Computed values

Crystal; Space group; Functional; Remark; Result
intermetallic TiCoPtAl; I-4m2; r²SCAN-L; doubtful: the average over energy may be far from the value at the Fermi level itself, and can even change the other way; density of states within about 0.2 eV of the Fermi level 0.429 states/eV per atom
calcium tin lead selenide Ca3Sn2PbSe6; C2/m; SevenNet-0 (machine-learned potential); -; energy of formation -1.22 eV per atom